B2 RuTi | DFT-LDA | density of states N(E) averaged over approximately E$_F$ ± 0.2 eV: 0.270 states/eV per atom | Fermi velocity averaged over the Fermi surface: 7.064 10⁵ m/s | isotropic shear modulus μ (Hill approximation): 117.7 GPa | Hill-averaged Young's modulus: 305.1 GPa | second-order elastic constant C$_{11}$: 471.5 GPa | second-order elastic constant C$_{12}$: 138.4 GPa
AsS2 (space group P-3m1) | DFT-LDA | density of states N(E) averaged over approximately E$_F$ ± 0.2 eV: 0.470 states/eV per atom | Fermi velocity averaged over the Fermi surface: 4.808 10⁵ m/s